## CuAl3 in C2/m
DFT (PBEsol) results
formation enthalpy: -0.05 eV atom⁻¹

## PbSiSb2 in P3m1
DFT (PBE) results
remark: doubtful: it includes the strain energy of another functional's geometry
formation enthalpy: 0.33 eV atom⁻¹

## rutile GeO2 in P4_2/mnm
DFT (PBEsol) results
remark: doubtful: it includes the strain energy of another functional's geometry
formation enthalpy: -1.78 eV atom⁻¹
experimental value: formation enthalpy = -580 kJ/mol (α, tetragonal)

## ordered PtS0.25Se0.25Te1.5 in Pm
PET-MAD-S 1.6 (machine-learned potential) results
remark: doubtful: it includes the strain energy of another functional's geometry
formation enthalpy: -0.32 eV atom⁻¹

## ordered Cd0.5Mg0.5Al2O4 in F-43m
DFT (PBE) results
formation enthalpy: -2.70 eV atom⁻¹

## Si6C5Ge in P3m1
rVV10 results
formation enthalpy: -0.05 eV atom⁻¹

## CSi13 in R3
DFT-LDA results
formation enthalpy: 0.05 eV atom⁻¹

## MgScLuGe2 in Cmmm
SevenNet-l3i5 (machine-learned potential) results
formation enthalpy: -0.70 eV atom⁻¹